Calculated properties

[PBEsol] ML NbOI2 (NbOI2 structure), at +2% strain along the metal-oxygen chain axis with the other axis held, in a form with the cell's two metals shifted opposite ways, on the polar form's lattice (remark: not checked against measurements): energy relative to the polar form = 5.31 meV per 8-atom cell
[r²SCAN on HSE06 geometries] 4H-silicon carbide, substitutional P impurity at the Si site adjacent to a Si vacancy, 4H polytype, charge -1, spin 1, on the hexagonal site of Si and the quasi-cubic site of Si, about Cs symmetry, nucleus: C with 3 Si at 1.82 Å, 3.32 Å from the atom with the most spin: net spin on the atom (in its Voronoi cell) = 0.426 electrons
[r²SCAN] rhodium aluminide (RhAl) (Pm-3m, no. 221), substitutional Ti impurity at the Rh site (remark: not checked against measurements; it's magnetic in only some functionals): formation energy relative to that of Ti's most stable site (extreme Rh-rich limit, where a native defect costs no energy) = 3.64 eV, formation energy relative to that of Ti's most stable site (extreme Al-rich limit, where a native defect costs no energy) = 0.37 eV, formation energy relative to that of Ti's most stable site (chemical potentials midway between their two extremes) = 2.00 eV
[rev-vdW-DF2//r²SCAN+rVV10] pyridine adsorbed on bare hexagonal La2O3(0001), coverage 0.83 per nm², intact: adsorption energy (negative if bound) = -0.69 eV
[HSE06 (relaxed in HSE06)] oxygen vacancy in 1:2:1 amorphous In-Ga-Zn oxide (In:Ga:Zn cation ratio), mean over samples (remark: a learned potential made the glass; not checked against measurements; the RPA puts such levels lower in energy): transition level below conduction band (+2/0, between each charge's most stable site) = -0.02 eV
[DD-r²SCAN] β-gallium oxide (C2/m, no. 12), O vacancy adjacent to an interstitial H atom, on the O site with 3 Ga neighbours at a mean 1.91 Å, net spin 1 μB at charge +2 and 0 μB at charge +1, in a metastable form at charge +2 (remark: one charge is never the lowest (negative U); the pair isn't bound at some charges; from an extrapolated curve; such barriers missed their lab check, and real ones can be far lower): Marcus capture barrier (electron capture at charge +2) = 2.30 eV
[r²SCAN+rVV10] isolated Mo adatom on Mo(110) with in-surface Pb at a concentration of 1/4 ML (remark: this method missed its lab check on metal adatoms; the added element's arrangement is assumed; one such structure, met by chance): adsorption energy from the free atom, once it has entered or rearranged the surface = -6.146 eV
[HISS] diamond cubic Si (Fd-3m), Y on Si's site, net spin 0 μB at charge +1 and 1 μB at charge 0 (remark: from an extrapolated curve; such values missed their lab check): relaxation energy (charge +1, from the geometry of charge 0) = 0.45 eV